When the (001) surface of LaRhAs [No. 109] (La-terminated, with As beneath and, on the other side, Rh-terminated, with As beneath) is calculated with DFT (r2SCAN), the γ$_{avg}$ is 1.36 J m⁻² and the directionally averaged mean tensile surface stress f is 0.5 N/m.
When the (10-11) surface of Ni6ZnAl8 [R-3] (ending in Zn over Ni and, on the other side, ending in Ni over Al, Al, Ni, Al, Ni, Al, Al, Ni and Al) is calculated with DFT (r2SCAN), the γ$_{avg}$ is 2.06 J m⁻² and the directionally averaged mean tensile surface stress f is 0.7 N/m.
When the (100) surface of GdMn$_4$Al$_8$ [No. 139] (GdAl$_4$-terminated, with Al beneath and, on the other side, Al-terminated, with Al and 4 Mn beneath) is calculated with DFT (r2SCAN), the γ$_{avg}$ is 1.46 J m⁻² and the directionally averaged mean tensile surface stress f is 0.6 N/m.
When the (101) surface of SrAu$_2$ZnSn [No. 119] (terminated by a half layer of Sr, with Zn beneath and, on the other side, terminated by a half layer of Sr, with Sn beneath) is calculated with DFT (r2SCAN), the γ$_{avg}$ is 0.84 J m⁻² and the directionally averaged mean tensile surface stress f is 0.4 N/m.
When the (111) surface of HfSn [No. 198] (terminated by a half layer of Sn, with Hf beneath and, on the other side, terminated by a half layer of Sn, with 3 Hf beneath) is calculated with DFT (r2SCAN), the γ$_{avg}$ is 1.42 J m⁻² and the directionally averaged mean tensile surface stress f is 1.5 N/m.
We ran DFT (r2SCAN) on the (021) surface of V2Al5Ge5 [Cmcm] (ending in Al over Ge, Al and Ge and, on the other side, ending in Ge over Al and Al) and found that its γ$_{avg}$ is 1.01 J m⁻² and its directionally averaged mean tensile surface stress f is 2.0 N/m.
When the (101) surface of Mn$_3$Co$_4$Si [No. 139] (terminated by a half layer of Co, with Si beneath and, on the other side, terminated by a half layer of Co, with Mn, Co, Mn, Co and Mn beneath) is calculated with DFT (r2SCAN), the γ$_{avg}$ is 2.70 J m⁻² and the directionally averaged mean tensile surface stress f is -0.2 N/m.
When the (100) surface of L10 PdZn [No. 123] (Pd-terminated, with Zn beneath and, on the other side, Zn-terminated, with Pd beneath) is calculated with DFT (r2SCAN), the γ$_{avg}$ is 1.73 J m⁻² and the directionally averaged mean tensile surface stress f is 1.0 N/m.
When the (011) surface of Sc$_5$AsS$_4$ [No. 71] (S-terminated, with Sc, S, Sc, S, Sc and S beneath and, on the other side, Sc-terminated, with As beneath) is calculated with DFT (r2SCAN), the γ$_{avg}$ is 0.93 J m⁻² and the directionally averaged mean tensile surface stress f is 1.3 N/m.
When the (10$\bar{1}$0) surface of Ca$_2$Ni$_3$CuSi$_2$ [No. 156] (terminated by a half layer of CaNi$_2$, with CaNiCu beneath and, on the other side, terminated by a half layer of CaNi$_2$, with 2 Si beneath) is calculated with DFT (r2SCAN), the γ$_{avg}$ is 1.73 J m⁻² and the directionally averaged mean tensile surface stress f is 0.7 N/m.
When the (110) surface of Ag$_2$CuAsS$_4$ [No. 82] (S-terminated, with AgAs beneath and, on the other side, S-terminated, with AgCu beneath) is calculated with DFT (r2SCAN), the γ$_{avg}$ is 0.43 J m⁻² and the directionally averaged mean tensile surface stress f is 0.6 N/m.
When the (110) surface of D0c Pt$_3$Al (Pt$_2$Al$_2$-terminated, with Pt beneath and, on the other side, Pt-terminated, with 2 Pt beneath) is calculated with DFT (r2SCAN), the γ$_{avg}$ is 2.11 J m⁻² and the directionally averaged mean tensile surface stress f is 2.2 N/m.
When the (0001) surface of Mg2B [R3m] (ending in Mg over Mg, Mg and 2 B and, on the other side, ending in Mg over 2 B) is calculated with DFT (r2SCAN), the γ$_{avg}$ is 0.75 J m⁻² and the directionally averaged mean tensile surface stress f is 1.1 N/m.
When the (103) surface of YPd$_5$Al$_2$ [No. 139] (Pd-terminated, with Pd and Pd beneath and, on the other side, Al-terminated, with Pd beneath) is calculated with DFT (r2SCAN), the γ$_{avg}$ is 1.79 J m⁻² and the directionally averaged mean tensile surface stress f is 1.0 N/m.
When the (10-10) surface of Ba5V5O14 [P-3m1] (ending in Ba2VO2 over O) is calculated with DFT (r2SCAN), the γ$_{avg}$ is 0.92 J m⁻² and the directionally averaged mean tensile surface stress f is 0.8 N/m.
We ran DFT (r2SCAN) on the (100) surface of Al12Si [Im-3] (ending in 4 Al over 4 Al and, on the other side, ending in Al4Si over 4 Al) and found that its γ$_{avg}$ is 0.90 J m⁻² and its directionally averaged mean tensile surface stress f is 1.2 N/m.